{"compound": "Pb5SSe3Te", "space_group": "I4mm", "system": "(100) surface, 8.7 Å film", "method": "HSE06", "surface energy [J m⁻²]": 0.19}
{"compound": "In₂GaAlAs₄", "space_group": "I-42m", "system": "Si substitutional on Ga (SiGa), 1 in every 5 substituted", "method": "r2SCAN", "lattice parameter a [Å]": 5.881, "c lattice constant [Å]": 11.85, "⟨dNN⟩ (dopant site, 4-fold coordination) [Å]": 2.419, "per-atom volume change ΔV/V0 [%]": 0.535}
{"compound": "BaCu₂In(11-20)", "space_group": "R-3m", "system": "6.7 Å thick film", "method": "rev-vdW-DF2", "workfunction [eV]": 3.35}
{"compound": "Ni2InSn3", "space_group": "Pn-3m", "method": "SevenNet-l3i5 (machine-learned potential)", "vt (polycrystal) [km/s]": 1.603, "Debye temperature derived from elastic moduli [K]": 196.8}
{"compound": "MgHgSeTe", "space_group": "Pmm2", "system": "neutral Mg vacancy, 32-atom cell, from the pure elements", "method": "PET-MAD-S 1.6 (machine-learned potential)", "E_form [eV]": 3.59}
{"compound": "ScFeIrRh", "space_group": "F-43m", "method": "PBEsol", "elastic tensor component C12 [GPa]": 165.2, "elastic tensor component C44 [GPa]": 96.39, "max. atomic spin moment ms [Bohr magnetons]": 3.195, "Poisson's ratio νH in the Hill approximation": 0.335, "polycrystalline longitudinal sound velocity [km/s]": 5.119, "vt (polycrystal) [km/s]": 2.550}
{"compound": "V₅Ru₆Si", "space_group": "Cmmm", "system": "neutral vanadium vacancy (Vac_V) (next to 8 Ru and 6 V), 36-atom cell, chemical potentials of the pure elements", "method": "r2SCAN", "E_form [eV]": 1.29}
{"compound": "MgHfZrPd", "space_group": "P4mm", "method": "PBEsol", "density of states N(E) averaged over approximately EF ± 0.4 eV [states/eV per atom]": 0.591}
{"compound": "GaAl₅As₅Sb", "space_group": "P3m1", "system": "Te substitutional on Sb (TeSb), 1 in every 4 substituted", "method": "r2SCAN+rVV10", "remark": "doubtful", "ΔE_sub [eV]": 0.18}
{"compound": "Sc2NiAl4Si2", "space_group": "I4/mmm", "system": "(001) surface, 9.3 Å film", "method": "HSE06", "remark": "doubtful: it includes the strain energy of another functional's geometry", "surface energy [J m⁻²]": 1.31}
{"compound": "TiMnSb(001)", "space_group": "P4/nmm", "system": "18.1 Å thick film", "method": "r2SCAN", "average nearest-neighbor distance [Å]": 2.560, "separation of the film's two opposite outermost atomic planes [Å]": 15.48, "shortest nearest-neighbor distance [Å]": 2.506}
{"compound": "Co₂PtNi", "space_group": "P4/mmm", "system": "neutral N in an interstitial position (Nᵢ), 32-atom cell, chemical potentials of the pure elements", "method": "r2SCAN+rVV10", "E_form [eV]": 0.58}
{"compound": "WMoGeSi3", "space_group": "P4/mmm", "system": "neutral Si vacancy (next to 1 Mo, 5 Si and 4 W), 48-atom cell, from the pure elements", "method": "r2SCAN+SOC", "remark": "doubtful: it includes the strain energy of another functional's geometry", "E_form [eV]": 2.74}
{"compound": "Ti4NbMo3C4", "space_group": "R3m", "system": "neutral Mo-on-Ti antisite (site 1 of 2), 24-atom cell", "method": "r2SCAN", "density of states N(E) averaged over approximately EF ± 0.4 eV [states/eV per atom]": 0.742}
{"compound": "BaRh₂GaAs", "space_group": "I4mm", "method": "SevenNet-0 (machine-learned potential)", "E_form [eV atom⁻¹]": -0.77}
{"compound": "ScRu₂Bi", "space_group": "Fm-3m", "method": "PBEsol", "lowest zone-center optical phonon frequency (negative if imaginary) [cm⁻¹]": 163.7}
{"compound": "SnGe₂Se₂Te(110)", "space_group": "Cmc2₁", "system": "11.4 Å thick film", "method": "vdW-DF2", "remark": "doubtful: it includes the strain energy of another functional's geometry", "surface energy [J m⁻²]": 0.13}
{"compound": "Y₃Zn₂Al₃(010)", "space_group": "Cmcm", "system": "10.5 Å thick film", "method": "PBEsol", "surface energy [J m⁻²]": 1.08}
{"compound": "Bi₃GaO₆(001)", "space_group": "P2₁/c", "system": "12.2 Å thick film", "method": "PBEsol", "remark": "doubtful: the cells may differ in a second way, such as a distortion that only some of them made, so their differences needn't come from the stated change", "surface energy [J m⁻²]": 0.68}
{"compound": "Pt₃Pd(0001)", "space_group": "P6₃/mmc", "system": "4.6 Å thick film", "method": "r2SCAN+SOC", "density of states N(E) averaged over approximately EF ± 0.2 eV [states/eV per atom]": 1.668}
{"compound": "ZrTiCoPd", "space_group": "P4mm", "system": "(110) surface, 6.3 Å film", "method": "r2SCAN", "workfunction [eV]": 3.80}
{"compound": "Ti₃Sb", "space_group": "Pm-3n", "method": "PBEsol", "density of states N(E) averaged over approximately EF ± 0.4 eV [states/eV per atom]": 1.476}
{"compound": "Y₅SbBi₄(100)", "space_group": "Immm", "system": "8.8 Å thick film", "method": "HSE06", "density of states N(E) averaged over approximately EF ± 0.2 eV [states/eV per atom]": 0.079}
{"compound": "HfCoGe(100)", "space_group": "Pnma", "system": "6.4 Å thick film", "method": "HSE06", "theoretical band gap Eg [eV]": 0.00}
{"compound": "Ni₃Zn₄", "space_group": "P6₃/m", "method": "HSE06", "density of states N(E) averaged over approximately EF ± 0.4 eV [states/eV per atom]": 0.342}
{"compound": "ZrRuAl", "space_group": "P31m", "method": "MS-PBEl", "density of states N(E) averaged over approximately EF ± 0.4 eV [states/eV per atom]": 0.670}
{"compound": "Nb₆WAl", "space_group": "Pm-3", "system": "neutral antisite Al on the W sublattice (AlW), 32-atom cell, chemical potentials of the pure elements", "method": "r2SCAN", "E_form [eV]": -1.13}
{"compound": "Hf2TiCrN4", "space_group": "I-4m2", "system": "W substituting for Cr, 1 in 4", "method": "r2SCAN", "remark": "doubtful", "density of states N(E) averaged over approximately EF ± 0.4 eV [states/eV per atom]": 0.381, "total magnetic moment per cell [Bohr magnetons]": 9.177, "max. atomic spin moment ms [Bohr magnetons]": 2.809}
{"compound": "CaLaAgTe₃", "space_group": "P2₁/m", "method": "r2SCAN", "Debye temperature derived from elastic moduli [K]": 199.0}
{"compound": "Zr₂VCu₃", "space_group": "R-3m", "method": "r2SCAN", "E_form [eV atom⁻¹]": -0.06}
{"compound": "Ge₂SnSiC₆", "space_group": "Cm", "method": "LDA", "remark": "doubtful: it includes the strain energy of another functional's geometry", "mixing enthalpy with respect to Imm2 GeSiC₃ and Imm2 GeSnC₃ [meV per atom]": 1.040}
{"compound": "Ti₃In(110)", "space_group": "Fm-3m", "system": "6.9 Å thick film", "method": "PBEsol+DMFT", "largest screened d-shell local moment in the paramagnetic phase [Bohr magnetons]": 1.122, "max. d-shell μ_inst [Bohr magnetons]": 1.935, "ratio of the quasiparticle effective mass to the band mass": 1.751}